DFT results

Compound  Symmetry  Case  Theory  Remark  Result
ordered MgGa₁.₅Al₀.₅O₄  C2/m, #12  neutral Li interstitial, 28 atoms per supercell, pure elements as reference  HSE  doubtful: it includes the strain energy of another functional's geometry  energy of formation 3.03 eV
FrCoBr3  P63/mmc  neutral Br vacancy, 30-atom cell  GGA-PBEsol  -  density of electronic states g(E) within roughly 0.4 eV on either side of the Fermi level 0.648 states/eV per atom; spin polarization ratio near the Fermi energy -78.17 %; total spin magnetic moment of the cell 17 Bohr magnetons; largest on-site spin moment 2.334 Bohr magnetons
delafossite LaCuO2  R-3m  Nb substituting for Cu, 1 in 8  GGA-PBEsol  doubtful: two programs disagree under PBEsol  substitutional energy 1.44 eV
Hf₄NbS₁₀  C2/m, #12  Sb atom occupying a S lattice site (site 3 of 5), 1-in-30 replacement  DFT-LDA  doubtful: the cells may differ in a second way, such as a distortion that only some of them made, so their differences needn't come from the stated change  density of electronic states g(E) within roughly 0.4 eV on either side of the Fermi level 0.226 states/eV per atom